LaGeSb in Cmcm was studied in r2SCAN, from the optical spectrum, where its Drude plasma frequency equals 4.55 eV.

ZrFe6Ge4 in R-3m was studied in r2SCAN+DMFT at 600 K with a fixed double counting, where its DMFT-calculated visible light transmission (VLT) through a 10 nm metal layer equals 26 %, its paramagnetic gap from the DMFT optics calculation equals 0.0 eV, its ratio of DMFT to DFT optical spectral weight up to 0.5 eV equals 72 %, its DMFT absorption coefficient at 5000 nm equals 26.9 per μm, its reflectivity at 5000 nm (DMFT) equals 83 % and its solar absorptance α_s of a planar surface (DMFT) equals 45 %.

Within HSE06, BaPbTeO6 in P312 is found to have an a-axis lattice thermal conductivity at 300 K (BTE, HSE06) of 5.11 W/(m K), a κ_L along b at 300 K (BTE, HSE06) of 5.11 W/(m K), a c-axis lattice thermal conductivity at 300 K from the Boltzmann transport equation with HSE06 of 2.84 W/(m K), a phonon mean free path at which the normalized cumulative κ_L reaches 0.5 (BTE with HSE06, T = 300 K) of 30.6 nm, an average lattice thermal conductivity without isotope scattering at 300 K from the Boltzmann transport equation using HSE06 of 4.38 W/(m K) and a Γ_4ph/Γ_total of heat-carrying modes (300 K, BTE, HSE06) of 8.3 %.

Within r2SCAN, the (101) surface plane of FeIn3 in P4_2/mnm is found to have a surface energy per unit area of 0.73 J m⁻².